{"formula": "MnFeVO4", "sg": "Imma", "xc": "DFT-r2SCAN", "energy of formation [eV per atom]": -2.14}
{"formula": "Na2CuFe2O6", "sg": "P1", "xc": "DFT-r2SCAN", "net moment [μB per atom]": 0.00}
{"formula": "Sc4Sn3S12", "sg": "P2/m", "xc": "DFT-HSE06", "theoretical band gap [eV]": 1.79}
{"formula": "NiAs-type TiSe", "sg": "P6_3/mmc", "case": "double counting: fixed, kelvin: 600", "xc": "PBEsol+DMFT at 600 K with a fixed double counting", "magnetic ions' share of the states at the poorer edge of the gap by DMFT, taken as 0 if there is no gap or a wide band sets it [%]": 0.0}
{"formula": "Ba3Fe7O12(BO3)", "sg": "R3", "xc": "DFT-r2SCAN", "net moment [μB per atom]": 0.19}
{"formula": "full-Heusler ScPd2Pb", "xc": "DFT-r2SCAN", "density [g/cm³]": 10.56, "energy above competing phases [meV/atom]": -7, "cohesive energy [eV/atom]": 4.46, "states at Fermi level [per eV per atom]": 0.44}
{"formula": "Cs2PbZnF6", "sg": "P-3m1", "xc": "PBE0", "energy of formation [eV per atom]": -2.57}
{"formula": "WMnFe2", "sg": "F-43m", "xc": "DFT-PBE", "density [g/cm³]": 11.67, "energy above competing phases [meV/atom]": 86, "cohesive energy [eV/atom]": 5.49, "states at Fermi level [per eV per atom]": 0.53}
{"formula": "KInSn", "sg": "Pnma", "xc": "DFT-r2SCAN", "density [g/cm³]": 4.80, "energy above competing phases [meV/atom]": -42, "cohesive energy [eV/atom]": 2.52, "states at Fermi level [per eV per atom]": 0.09}
{"formula": "LiEuCu2P2", "sg": "P-3m1", "xc": "DFT-r2SCAN", "net moment [μB per atom]": 0.00}
{"formula": "NaAlO2", "sg": "P3_121", "xc": "DFT-r2SCAN", "bulk modulus [GPa]": 81}
{"formula": "Ti4CrMn6Fe", "sg": "P-3m1", "xc": "DFT-r2SCAN", "energy of formation [eV per atom]": -0.09}
{"formula": "Ba2MgZn3Bi4", "sg": "C222", "case": "wavelength: 633, thickness: 10", "xc": "r2SCAN+rVV10", "share of sunlight that a flat surface absorbs [%]": 53, "transmittance of daylight through a film 10 nm thick [%]": 19, "width of the hyperbolic range of photon energy [eV]": 0.00, "contrast of the reflectance between polarisations at 633 nm [points]": 12}
{"formula": "NaAlF4", "sg": "Cmcm", "xc": "DFT-r2SCAN", "density [g/cm³]": 2.95, "energy above competing phases [meV/atom]": 2, "cohesive energy [eV/atom]": 4.98}
{"formula": "YAlSiSe", "sg": "P3m1", "xc": "DFT-HSE06", "theoretical band gap [eV]": 0.67}
{"formula": "AsF5", "sg": "I4/m", "xc": "r2SCAN+rVV10", "net moment [μB per atom]": 0.00}